Computed values

Task: estimate the PBEsol result for PdRh₂Zn₃ (P4/mmm) (remark: without LO-TO splitting).
Answer: ω_max(Γ) 232 cm⁻¹